Calculations on ZrTiCS [P$\bar{3}$m1] with r2SCAN yield an unsigned quadrupole coupling constant (QCC) of Ti of 3.93 MHz, a highest NQR transition frequency for Ti of 0.843 MHz, a V$_{zz}$(S) of 2.47 ×10²¹ V/m², an EFG asymmetry parameter η at the S site of 0.00, an unsigned quadrupole coupling constant (QCC) of S of 4.14 MHz and a highest NQR transition frequency for S of 2.07 MHz.
With r²SCAN+rVV10, we obtain for RbPrSeS [R3m] a conduction-band density-of-states effective mass of 1.4 m₀, an effective density of states in the conduction band at 300 K of 4e+19 cm^-3, a CB1–CB2 separation of 2.32 eV, a hole effective mass of 0.87 m₀, a m$_{dh}$* of 1.7 m₀ and a N$_{v}$ at 300 K of 5.5e+19 cm^-3.
With r2SCAN, we obtain for RhPt6Ga [Fmmm] a stiffness matrix element C$_{11}$ of 402 GPa, a stiffness matrix element C$_{12}$ of 196 GPa, a stiffness matrix element C$_{13}$ of 182 GPa, a stiffness matrix element C$_{22}$ of 321 GPa, a stiffness matrix element C$_{23}$ of 236 GPa and a stiffness matrix element C$_{33}$ of 322 GPa.
Calculations on CoSc2O4 [Fd-3m] with r²SCAN+U yield an unsigned quadrupole coupling constant (QCC) of Sc of 5.10 MHz, a highest NQR transition frequency for Sc of 1.09 MHz, a V$_{zz}$(O) of 3.61 ×10²¹ V/m², an EFG asymmetry parameter η at the O site of 0.00, an unsigned quadrupole coupling constant (QCC) of O of 2.23 MHz and a highest NQR transition frequency for O of 0.670 MHz.
Calculations on K$_{3}$Cu$_{2}$PuCl$_{9}$ [C2/m] with r²SCAN+U+rVV10 yield a computed E$_{gap}$ of 0.00 eV.
With r2SCAN, we obtain for BaEu$_{6}$H$_{2}$Si$_{3}$B$_{6}$O$_{26}$ [P6mm] an electron occupation of the 5p subshell per barium atom of 5.9, a band center ε_5p − E$_{VBM}$ of occupied Ba states of -10.65 eV, an electron occupation of the 5d subshell per europium atom of 1.1, a band center ε_5d − E$_{VBM}$ of occupied Eu states of -3.01 eV, an electron occupation of the 4f subshell per europium atom of 6.2 and a band center ε_4f − E$_{VBM}$ of occupied Eu states of -0.86 eV.
Calculations on ordered Pd$_{7}$In$_{0.5}$Ga$_{0.5}$ [P4/mmm] with r2SCAN yield a ⟨V$_{Bader}$⟩(Pd) of 15.4 Å3, a ⟨V$_{Bader}$⟩(In) of 13.8 Å3 and a ⟨V$_{Bader}$⟩(Ga) of 11.9 Å3.
Calculations on KZnSF [P6$_{3}$mc] with r2SCAN yield a VB1–VB2 splitting of 0.00 eV.
With r2SCAN, we obtain for LaMgNiIn$_{3}$ [Pmma] a worst-axis resistivity scaling figure of merit ρ$_{0}$ × λ of 39.7 ×10⁻¹⁶ Ω m².
Calculations on BaSrAu$_{2}$Bi$_{2}$ [P$\bar{3}$m1] with r²SCAN+rVV10 (remark: metallic, and in good metals electrons carry most of the heat) yield a bulk-to-shear modulus ratio of 1.82, a compressional wave velocity of 2.99 km s⁻¹, a transverse speed of sound of 1.68 km s⁻¹, a mean acoustic wave velocity of 1.87 km s⁻¹, a characteristic Debye temperature Θ of 178 K and a κ$_{ph}$,min of 0.36 W/m-K.
With r2SCAN, we obtain for PbTa$_{3}$S$_{6}$ [P6$_{3}$/mcm] a real part of the relative permittivity at 633 nm of 9.9 and an absorptive part ε$_{2}$ of the complex permittivity for 633 nm light of 8.8.
Calculations on CsHgBr$_{3}$ [P3$_{1}$21] with r²SCAN+rVV10 yield a ⟨V$_{Bader}$⟩(Cs) of 41.1 Å3, a ⟨V$_{Bader}$⟩(Hg) of 22.1 Å3 and a ⟨V$_{Bader}$⟩(Br) of 38.7 Å3.